DFT results

Within PBE0, monoclinic Cd3HgSn2Si2P8 (C2, monoclinic) (remark: doubtful: it includes the strain energy of another functional's geometry) is found to have a mixing energy relative to Hg2SnSiP4 and Cd2SnSiP4 in the Ama2 structure of -1.287 meV atom⁻¹.
Within optB88-vdW, orthorhombic CdHgSnSiP4 (Ama2, orthorhombic) (remark: doubtful: it includes the strain energy of another functional's geometry) is found to have a mixing energy relative to Hg2SnSiP4 and Cd2SnSiP4 in the Ama2 structure of 1.742 meV atom⁻¹.